Calculated properties

formula & symmetry & method & result \\
\hline
Sc$_2$Sn & #129 & the RPA on formation and cohesion (on r²SCAN's orbitals) & RPA cohesive energy 4.37 eV/atom \\
Zn$_3$CoTaN$_4$ & #6 & r2SCAN & volume per atom 12.8 Å³ per atom \\